Simulation summary

rearranged form of amorphous Al2O3 with F, one impact of a neutral 25 eV Ar atom, incident along the normal, aimed at a point 0.1 Å from the highest Al atom, on a line that passes 0.84 Å from F 1.3 Å above the top and 0.10 Å from Al at the top, slab at 0 K, depths below the host's highest atom, negative above it by r2SCAN molecular dynamics (remark: one trajectory, not a mean; a learned potential made the glass) → distance from the projectile to its nearest atom (at 63.4 fs) 2.60 Å, distance from the projectile to its nearest atom (at 91.9 fs) 2.35 Å, distance from the projectile to its nearest atom (at 120.9 fs) 2.95 Å, distance from the projectile to its nearest atom (at 146 fs) 3.42 Å, distance from the projectile to its nearest atom (at 173.7 fs) 3.90 Å
bixbyite In2O3 [Ia-3], vacancy-Mo pair (V_In–Mo_In), on the In site with 6 O neighbours at a mean 2.18 Å and the In site with 6 O neighbours at a mean 2.19 Å, net spin 1 μB at charge +1 and 0 μB at charge 0 by HISS (remark: one charge is never the lowest (negative U); this method missed its lab check) → transition level above valence band (+1/0) 1.57 eV, transition level below conduction band (+1/0) 1.98 eV